bare Ru(0001), surface Ru atom (bonded to 9 Ru, and to Cl of the adsorbate; level with the adsorbate-free surface's top heavy atom; one of 11 alike) beside reacted SnCl4 (split into Sn (on Ru) and 4 × Cl (on Ru)), coverage 0.99 per nm² | PBEsol ΔSCF on r2SCAN+rVV10 geometries (remark: its lab check passed, but had no case like this; other products may be lower) | core-level Ru 3d5/2 binding energy (from the Fermi level, calibrated to one measured line): 279.78 eV | core-level Ru 3d5/2 binding-energy shift (relative to the substrate's own line): -0.21 eV